Simulation summary

1. ordered In0.125Ga0.875Sb [#42], Al_Ga (site 3 of 3), 14.3% Al substitution: HSE06 lattice constant a 8.756 Å, lattice parameter b 17.52 Å, cell parameter along the c axis 12.39 Å, average of the 4 shortest interatomic distances from the doping site 2.668 Å, per-atom volume change ΔV/V0 0.181 %